When a COSc2(10-10) slab (space group R-3m, no. 166) (thickness t = 5.6 Å) is calculated with DFT-r2SCAN, the E_vac − EF is 3.81 eV.